First-principles data

- Sc2Si2O7 (P21/c): r²SCAN electronic permittivity by r2SCAN 3.37
- Cd2GeSiAs4 (I-4): r²SCAN+rVV10 density 5.34 g/cm³, energy above competing phases 0 meV/atom, cohesive energy 3.13 eV/atom
- Ir2HfSi (Cmcm): r²SCAN work of adhesion to Ni(001) by r2SCAN 3.78 J/m², energy of the interface with Ni(001) by r2SCAN 0.83 J/m², wetting ratio with Ni(001) by r2SCAN 0.74
- film of tetragonal Mn2Au (001) on rhombohedral MgAl2Se4 (0001): r²SCAN+rVV10 (remark: this method failed a lab check: work of separation) work of separation 0.390 J/m²
- ML WSi2N4 contacted by TiS2: r²SCAN+rVV10 with HSE06 band edges (remark: this method failed a lab check: a barrier's change between two contacts, against spectra) electron barrier 2.35 eV, hole barrier 0.347 eV
- NaCl-type LiI (100)/tetragonal Ba2SnO4 (001) heterojunction, fit 2: r²SCAN+rVV10 with HSE06 band edges valence offset (film less substrate) -0.176 eV, conduction offset (film less substrate) 0.366 eV
- film of tetragonal InGaAs2 (112) [zincblende (110)] on orthorhombic Ca2SnO4 (010): r²SCAN+rVV10 work of separation 1.55 J/m², shortest distance across 1.88 Å, interface dipole -0.254 eV
- film of orthorhombic BaPd (010) on rhombohedral Ga3PO7 (11-20): r²SCAN+rVV10 shortest distance across 2.39 Å, interface dipole -3.48 eV
- Ti in the Cu matrix (T = 600 K): r²SCAN free energy of segregation to grain boundaries -0.422 eV, segregation energy at the deepest site -0.527 eV, volume added per dissolved atom 5.16 Å³
- TcCoAl (I4mm): r²SCAN strain at the best match to Si(001) that keeps its symmetry 2.8 %, smallest cell that fits Si(001) within 2% 89 Å², strain at the best simple match to Si(001) that keeps its symmetry 2.8 %, strain at the best simple match to Si(001) 2.8 %
- Fm-3m SrF2(111) on P63/mmc SrIn2P2(0001): r²SCAN+rVV10 with HSE06 band edges valence offset (film less substrate) -5.18 eV, conduction offset (film less substrate) 2.89 eV
- film of orthorhombic Cu2SnTe3 (010) on tetragonal Ti5Se4 (100): r²SCAN+rVV10 work of separation 0.990 J/m², shortest distance across 2.44 Å, contact potential 0.905 eV
- W2N3(011) (Cm): r²SCAN surface energy 2.40 J/m2
- Pa-3 PtP2(110) on F-43m InSb(110): r²SCAN+rVV10 work of separation 1.25 J/m², shortest distance across 2.53 Å, interface dipole 0.956 eV
- cubic ScSe (100) deposited on orthorhombic Sr2PdO3 (101): r²SCAN+rVV10 with HSE06 band edges (remark: this method failed a lab check: a barrier's change between two metals on one substrate) electron barrier 0.319 eV, hole barrier 1.71 eV
- ML ZrNCl contacted by Cu (100): r²SCAN+rVV10 with HSE06 band edges (remark: this method failed a lab check: a barrier's change between two contacts, against spectra) electron barrier 0.130 eV, hole barrier 2.75 eV
- film of cubic Mo3Ga (110) on rhombohedral BaTiO3 (11-20): r²SCAN+rVV10 (remark: this method failed a lab check: work of separation) work of separation 2.10 J/m²
- P6/mmm YCu5(10-10) on P-3m1 ZrTe2(0001): r²SCAN+rVV10 work of separation 1.49 J/m², shortest distance across 2.59 Å, contact potential -1.58 eV
- orthorhombic Mo2C (101) deposited on α-GaGeTe (0001): r²SCAN+rVV10 with HSE06 band edges (remark: this method failed a lab check: a barrier's change between two metals on one substrate) electron barrier 0.653 eV, hole barrier 0.151 eV
- film of PbFCl-type LaSF (001) on cubic GaAs (100): r²SCAN+rVV10 work of separation 0.944 J/m², shortest distance across 2.62 Å, interface dipole -0.278 eV
- I4/mmm Rb2HgO2(001) on F-43m SiGe(110): r²SCAN+rVV10 work of separation 0.269 J/m², shortest distance across 3.51 Å, interface dipole -2.32 eV
- Zr on ZnTe(001): r²SCAN with HSE06 band edges (remark: this method failed a lab check: a barrier's change between two contacts on one III–V crystal; this method failed a lab check: a barrier's change between two nitrides or other such compounds on Si or Ge) electron barrier 1.07 eV, hole barrier 0.886 eV
- ordered Ge0.125Si0.875 (P-43m): HSE complexity factor of the electrons in HSE06 0.8, electron mass in HSE06, in the lightest direction 0.43 mₑ, electron mass in HSE06, in the heaviest direction 0.43 mₑ, least vertical distance from the electrons' band to the next, near its edge, in HSE06 0.28 eV, assured complexity factor of the electrons in HSE06 0.8, assured density-of-states mass of the electrons in HSE06 0.36 mₑ
- film of body-centered cubic Na (110) on monoclinic NbSb2 (001): r²SCAN+rVV10 work of separation 1.60 J/m², shortest distance across 3.01 Å, contact potential -1.79 eV